Calculations on a C atom (bonded to 3 H and Hf, and to 3 Mo of the surface) of intact adsorbed HfCp2Me2 on clean Mo(110) (at a coverage of 0.89/nm²) with PBEsol ΔSCF on r²SCAN+rVV10 geometries (remark: its lab check passed, but had no case like this; partly dissociated, with a bond stretched by over 18%; at best metastable, as a reacted form is lower) yield a C 1s binding energy (referenced to the Fermi level, calibrated to one measured line) of 285.00 eV.
With DD-PBE0 on HSE06 geometries, we obtain for chromium incorporated on the gallium sublattice (CrGa) in beta-Ga2O3 (charge state 0, total spin 3/2, Ga site with CN = 6 (avg. Ga–O 2.00 Å), point group ≈ Cs) a total spin population on the Cr atoms of 2.86 electrons, a total spin population on the Ga atoms of 0.03 electrons and a total spin population on the O atoms of 0.11 electrons.
Calculations on an O atom (bonded to C and Hf; one of 2 alike) of intact adsorbed Hf(OMe)4 on clean Cu(111) (at a coverage of 1.14/nm²) with r²SCAN on r²SCAN+rVV10 geometries (remark: the hole is probably overscreened in this small cell; a charge-transfer final state, so the main line may lie higher) yield a Bader charge of O with the core hole (hole charge included) of -0.69 e and a ΔN_Bader of the adsorbate (core-hole state minus ground state, overestimates charge transfer) of 0.53.
Calculations on slip by 1/2[1-11] on the (110) plane in NiAl [Pm-3m] (normal strain of −3% across the plane (negative = compressive), σ_⊥ held at the resulting value and its work included) with PBEsol on r²SCAN geometries (remark: not checked against measurements) yield an unstable stacking-fault energy, relaxed only along the normal of 1065 mJ/m² and a generalized stacking fault energy (GSFE) at the end of the slip path, relaxed only normal to the fault plane of 917 mJ/m².
With r²SCAN+rVV10, we obtain for the etch step (*Si)(*SiH)2SiH + HBr(g) → (*Si)(*SiH)SiHBr + *SiH2 (HBr breaking the Si-Si chain bond) on Si(110), with one H on each top Si atom (1.25 nm² cell) a product Si-Br bond length (new bond) of 2.26 Å and a product Si-H bond length (new bond) of 1.49 Å.
Calculations on a Hf atom (in Cl3Hf; bonded to 3 Cl, and to 2 O of the surface) of the adsorbed product of the step O-H* + HfCl4 → O-HfCl3* + HCl on hydroxylated (0001) surface of wurtzite ZnO with 5.6 bridging OH groups per nm² (at a coverage of 0.92/nm²) with r²SCAN on r²SCAN+rVV10 geometries (remark: the slab has an unscreened polarization field; the product may have lower forms) yield a Bader effective charge of hafnium in the ground state of 2.43 e, a Bader charge of Hf with the core hole (hole charge included) of 2.51 e and a ΔN_Bader of the adsorbate (core-hole state minus ground state, overestimates charge transfer) of 0.52.
Calculations on TiF4 + SiH2 → Ti(SiH2F)F3 (insertion, gas phase) with ωB97X-D3(BJ) yield a distance in the product between the formerly bonded Ti and F atoms of 3.43 Å, a MBO of the broken Ti–F bond in the product of 0.03, a Ti–Si internuclear separation for the product's new bond of 2.55 Å, a product Mayer bond order for the newly created Ti–Si bond of 0.94, a Si–F internuclear separation for the product's new bond of 1.61 Å and a product Mayer bond order for the newly created Si–F bond of 1.07.
With transition-state theory with Eckart tunneling on PW6B95-D3(BJ)//ωB97X-D3(BJ), we obtain for MoO2Cl2 + H2O → MoO(OH)2Cl2 (addition, gas phase) (remark: not checked against measurements; may be far slower at low pressure) a log10(k_∞/cm³ molecule⁻¹ s⁻¹) at 100 °C of -24.0, a log10(k_∞/cm³ molecule⁻¹ s⁻¹) at 200 °C of -22.0, a log10(k_∞/cm³ molecule⁻¹ s⁻¹) at 300 °C of -20.5 and a log10(k_∞/cm³ molecule⁻¹ s⁻¹) at 400 °C of -19.5.
Calculations on gas-phase cleavage of the parent ion BCl2(NH2)⁺ into the fragment ion BCl(NH2)⁺ and atomic Cl with ωB97M-V//ωB97X-D3(BJ) (remark: not checked against measurements) yield a ΔE of dissociation at 0 K of 1.37 eV.
With scalar-relativistic ωB97M-V, we obtain for the V–In pair (neutral atoms, isolated) (lowest state found, E(AB) − E(A) − E(B)) (remark: not checked against measurements) a two-body interaction energy at 1.2 Å separation of 68.19 eV, a two-body interaction energy at 1.3 Å separation of 45.51 eV, a two-body interaction energy at 1.4 Å separation of 30.54 eV, a two-body interaction energy at 1.5 Å separation of 20.57 eV, a two-body interaction energy at 1.6 Å separation of 13.90 eV and a two-body interaction energy at 1.8 Å separation of 5.884 eV.
Calculations on Pd on C's site in C [Fd-3m] (charge +2, no free-carrier scattering) with HSE06 (partly with r²SCAN force constants) + T-matrix and Boltzmann transport (remark: the same calculation in r2SCAN missed its lab check on dopants that give free carriers; rough, as it's largely extrapolated to long waves; from a small supercell, whose images affect the defect strongly) yield a k_L (300 K, defect conc. 1e21 cm⁻³) of 138 W/(m K).
Calculations on O-site N in amorphous In-Zn mixed oxide ([In]:[Zn] = 1:1) (O site originally coordinated by three Zn at 1.97, 1.98 and 2.02 Å and one In at 2.21 Å) with r²SCAN (remark: a learned potential made the glass; not checked against measurements, and a related check on crystals missed; a single hole may be bound too weakly; one site in one model) yield a donor ionization energy (+/0) of 0.60 eV, a (0/−) acceptor level below the conduction band of 0.28 eV, a (+/0) donor level above the valence band of 0.23 eV and an acceptor ionization energy (0/−) of 0.56 eV.